First-principles data

HSE06@PBE run on tetragonal PbHfO2S (P4/mmm) finished: calculated band gap = 2.08 eV
PBEsol run on monoclinic MgZn2O3 (Cm) finished: volume = 11.9 Å³/atom
PBEsol run on tetragonal LuIn2Ga (P4/mmm), [100] axis strained uniaxially by +0.8% (remark: doubtful) finished: energy relative to the unstrained cell = 0.181 meV/atom
PET-MAD-S 1.6 (machine-learned potential) run on orthorhombic Ga3AlN3Sb (Pmm2) (remark: doubtful: it relaxed to a cell whose proportions differ from the given one's by over 8%; without LO-TO splitting) finished: top optical phonon = 744 cm-1
LAK run on MgSn3O4, sheet (remark: doubtful) finished: electron affinity = 2.85 eV
GFN1-xTB (tight binding) run on trigonal platinum disulfide (P-3m1), [11-20] axis strained uniaxially by -0.5% finished: lowest optical phonon at the zone centre (negative if imaginary) = -266.8 cm⁻¹
PBE run on trigonal AgCu2Sb (P3m1) finished: lattice constant a = 4.349 Å, lattice constant c = 12.94 Å, density = 8.382 g/cm³, mean distance to the nearest neighbour = 2.631 Å, shortest distance from Ag to its first shell of neighbours = 2.533 Å, longest distance from Ag to its first shell of neighbours = 3.273 Å
rev-vdW-DF2 run on hexagonal SnZnS2 (P-6m2) finished: mean electron mass = 0.67 m_e